PET-OMat-S (machine-learned potential) run on cubic TaMo3 (Fm-3m) finished: E_form = -0.11 eV per atom
r²SCAN run on rhombohedral In7NAs6 (R3m) finished: a-axis lattice constant = 4.218 Å, c lattice constant = 72.38 Å, crystallographic density Dx = 5.660 g cm⁻³, mean nearest-neighbour distance = 2.538 Å
r²SCAN run on tetragonal MgZn3O4 (I-42m), +1% axial strain along [100] at fixed cross-section finished: energy difference ΔE with respect to the unstrained lattice = 0.586 meV per atom, σ_uniaxial (tensile > 0) = 1.715 GPa
PBEsol run on TiMnRhGe (F-43m), +1.6% biaxial strain in the (001) plane, other dimensions held (remark: without LO-TO splitting) finished: highest-frequency Γ mode without LO–TO splitting = 253 cm-1
r2SCAN+D4 run on tetragonal AgCuTl2S4 (I-4) finished: E_form = -0.32 eV per atom
r2SCAN+D4 run on trigonal Ga2SeS (P3m1), under uniaxial strain of +0.5% in the [1-100] direction finished: energy difference ΔE with respect to the unstrained lattice = 0.184 meV per atom, σ_uniaxial (tensile > 0) = 0.508 GPa
r²SCAN run on tetragonal CaScTaAu2 (I-4m2) finished: E_form = -0.21 eV per atom
PET-OMAD-S (machine-learned potential) run on orthorhombic TaWN2 (Cmc2_1) finished: arithmetic mean of the Voigt and Reuss shear moduli = 175.7 GPa, VRH Young's modulus = 451.0 GPa, polycrystalline Poisson's ratio ν (Hill average) = 0.283, polycrystalline longitudinal sound velocity = 6.083 km/s, speed of sound (shear waves, polycrystal) = 3.344 km/s, ΘD (elastic) = 508.8 K
r2SCAN+D3(BJ) run on rhombohedral Sc2N (R-3m) finished: a-axis lattice constant = 3.206 Å, c lattice constant = 31.97 Å, crystallographic density Dx = 3.639 g cm⁻³, mean nearest-neighbour distance = 2.217 Å
PBEsol run on orthorhombic V9Ti2Re (Cmmm) finished: mean density of states in a window of roughly ±0.4 eV centred on EF = 1.459 states/eV per atom
BEEF-vdW run on monoclinic Cu2CdSiS2Te2 (C2), under uniaxial strain of +1% in the [001] direction finished: energy difference ΔE with respect to the unstrained lattice = 0.283 meV per atom, σ_uniaxial (tensile > 0) = 0.406 GPa
vdW-DF-C09 run on tetragonal Al5P3Sb2 (I-4m2) finished: cell volume per atom = 24.2 Å3/atom